DFT results

## Cd2AgBSe4 (space group I-4, no. 82)
HSE06 results
computed band-gap energy: 1.19 eV

## TaAu2 (space group Cmmm)
r2SCAN+SOC results
computed band-gap energy: 0.00 eV

## PtGeTe (space group P2_13, no. 198), (001)-oriented surface, 15.6-Å-thick slab
HSE06 results
computed band-gap energy: 0.23 eV

## yttrium silver aluminum germanide Y3AgAl3Ge2 (space group P-62m, no. 189)
vdW-DF-cx results
computed band-gap energy: 0.00 eV

## ordered Cd0.25Hg0.25Zn0.5Se (space group Pm, no. 6)
HSE12 results
computed band-gap energy: 1.65 eV

## intermetallic TiV3 (space group Cmcm, no. 63)
r2SCAN+rVV10 results
computed band-gap energy: 0.00 eV

## Cs2InBr5 (space group I4mm)
PBE0 results
computed band-gap energy: 4.59 eV

## Ag3PTe4 (space group Pmn2_1, no. 31), (100)-oriented surface, 8.7-Å-thick slab
HISS results
computed band-gap energy: 1.83 eV

## Ga2SiS (space group I-42d, no. 122), (110)-oriented surface, 5.9-Å-thick slab
HSE06 results
computed band-gap energy: 0.83 eV

## CoNi2Sn4 (space group C2/m), (110) surface, 7.6 Å film
HSE03 results
computed band-gap energy: 0.00 eV

## ZnNa2PH (space group P2_1/m, no. 11)
PBEsol results
computed band-gap energy: 1.36 eV

## intermetallic La2Pt6Ga (space group C2/m, no. 12)
HSE06 results
computed band-gap energy: 0.00 eV